{"formula": "Ti2AlN", "sg": "P63/mmc", "xc": "DFT (r2SCAN)", "average linear thermal expansion coefficient at 100 K [ppm/K]": 2.5, "average linear thermal expansion coefficient at 200 K [ppm/K]": 5.8, "average linear thermal expansion coefficient at 300 K [ppm/K]": 7.3, "average linear thermal expansion coefficient at 400 K [ppm/K]": 8.0, "average linear thermal expansion coefficient at 500 K [ppm/K]": 8.4, "average linear thermal expansion coefficient at 700 K [ppm/K]": 8.9, "observed": "linear thermal expansion coefficient 10.3 10⁻⁶/K (average over a and c axes, high-temperature diffraction)"}
{"formula": "La5Ru3Al2", "sg": "I213", "xc": "DFT (r2SCAN)", "average linear thermal expansion coefficient at 100 K [ppm/K]": 9.9, "average linear thermal expansion coefficient at 200 K [ppm/K]": 11.6, "average linear thermal expansion coefficient at 300 K [ppm/K]": 12.0, "average linear thermal expansion coefficient at 400 K [ppm/K]": 12.1, "average linear thermal expansion coefficient at 500 K [ppm/K]": 12.2, "average linear thermal expansion coefficient at 700 K [ppm/K]": 12.3}
{"formula": "NiPdGe", "sg": "P4/nmm", "xc": "DFT (r2SCAN)", "average linear thermal expansion coefficient at 1000 K [ppm/K]": 13.0, "average linear thermal expansion coefficient at 1300 K [ppm/K]": 13.0}
{"formula": "rock-salt ScN", "sg": "Fm-3m", "xc": "DFT (r2SCAN)", "average linear thermal expansion coefficient at 1000 K [ppm/K]": 9.8, "average linear thermal expansion coefficient at 1300 K [ppm/K]": 9.9}
{"formula": "ordered InSb0.25As0.75", "sg": "P-43m", "xc": "r²SCAN+rVV10", "average linear thermal expansion coefficient at 100 K [ppm/K]": 2.5, "average linear thermal expansion coefficient at 200 K [ppm/K]": 4.6, "average linear thermal expansion coefficient at 300 K [ppm/K]": 5.2, "average linear thermal expansion coefficient at 400 K [ppm/K]": 5.4, "average linear thermal expansion coefficient at 500 K [ppm/K]": 5.5, "average linear thermal expansion coefficient at 700 K [ppm/K]": 5.6}
{"formula": "Pt (platinum)", "xc": "DFT (r2SCAN)", "average linear thermal expansion coefficient at 100 K [ppm/K]": 7.9, "average linear thermal expansion coefficient at 200 K [ppm/K]": 9.4, "average linear thermal expansion coefficient at 300 K [ppm/K]": 9.8, "average linear thermal expansion coefficient at 400 K [ppm/K]": 10.0, "average linear thermal expansion coefficient at 500 K [ppm/K]": 10.1, "average linear thermal expansion coefficient at 700 K [ppm/K]": 10.3, "observed": "linear thermal expansion coefficient 8.9 10⁻⁶/K (99.9% pure)"}
{"formula": "PtIn2", "sg": "Fm-3m", "xc": "DFT (r2SCAN)", "average linear thermal expansion coefficient at 100 K [ppm/K]": 9.3, "average linear thermal expansion coefficient at 200 K [ppm/K]": 11.2, "average linear thermal expansion coefficient at 300 K [ppm/K]": 11.6, "average linear thermal expansion coefficient at 400 K [ppm/K]": 11.8, "average linear thermal expansion coefficient at 500 K [ppm/K]": 11.9, "average linear thermal expansion coefficient at 700 K [ppm/K]": 12.0}
{"formula": "schiavinatoite (NbBO4)", "xc": "DFT (r2SCAN)", "average linear thermal expansion coefficient at 1300 K [ppm/K]": 5.7}
{"formula": "beta-selenious anhydride", "sg": "Pmc21", "xc": "r²SCAN+rVV10", "average linear thermal expansion coefficient at 100 K [ppm/K]": 21.0, "average linear thermal expansion coefficient at 200 K [ppm/K]": 27.0, "average linear thermal expansion coefficient at 300 K [ppm/K]": 29.0}
{"formula": "MgZnSi2P4", "sg": "I-4", "xc": "DFT (r2SCAN)", "average linear thermal expansion coefficient at 100 K [ppm/K]": 0.9, "average linear thermal expansion coefficient at 200 K [ppm/K]": 3.5, "average linear thermal expansion coefficient at 300 K [ppm/K]": 4.8, "average linear thermal expansion coefficient at 400 K [ppm/K]": 5.4, "average linear thermal expansion coefficient at 500 K [ppm/K]": 5.8, "average linear thermal expansion coefficient at 700 K [ppm/K]": 6.1}
{"formula": "W6Co6C", "sg": "Fd-3m", "xc": "DFT (r2SCAN)", "average linear thermal expansion coefficient at 100 K [ppm/K]": 4.7, "average linear thermal expansion coefficient at 200 K [ppm/K]": 6.8, "average linear thermal expansion coefficient at 300 K [ppm/K]": 7.4, "average linear thermal expansion coefficient at 400 K [ppm/K]": 7.7, "average linear thermal expansion coefficient at 500 K [ppm/K]": 7.8, "average linear thermal expansion coefficient at 700 K [ppm/K]": 8.0}
{"formula": "ε-tantalum(III) nitride", "sg": "P-62m", "xc": "DFT (r2SCAN)", "average linear thermal expansion coefficient at 1000 K [ppm/K]": 5.6, "average linear thermal expansion coefficient at 1300 K [ppm/K]": 5.7}
{"formula": "rhombohedral perovskite lanthanum orthochromite", "xc": "r²SCAN+U", "average linear thermal expansion coefficient at 1000 K [ppm/K]": 9.5}
{"formula": "B20 iron monogermanide", "sg": "P213", "xc": "DFT (r2SCAN)", "average linear thermal expansion coefficient at 100 K [ppm/K]": 12.0, "average linear thermal expansion coefficient at 200 K [ppm/K]": 17.2, "average linear thermal expansion coefficient at 300 K [ppm/K]": 18.6, "average linear thermal expansion coefficient at 400 K [ppm/K]": 19.1, "average linear thermal expansion coefficient at 500 K [ppm/K]": 19.4, "average linear thermal expansion coefficient at 700 K [ppm/K]": 19.7}
{"formula": "L10 MnGa", "xc": "DFT (r2SCAN)", "average linear thermal expansion coefficient at 100 K [ppm/K]": 10.9, "average linear thermal expansion coefficient at 200 K [ppm/K]": 15.6, "average linear thermal expansion coefficient at 300 K [ppm/K]": 16.8, "average linear thermal expansion coefficient at 400 K [ppm/K]": 17.3, "average linear thermal expansion coefficient at 500 K [ppm/K]": 17.5, "average linear thermal expansion coefficient at 700 K [ppm/K]": 17.8}
{"formula": "zinc-blende ZnS", "sg": "F-43m", "xc": "DFT (r2SCAN)", "average linear thermal expansion coefficient at 1000 K [ppm/K]": 8.2, "average linear thermal expansion coefficient at 1300 K [ppm/K]": 8.3}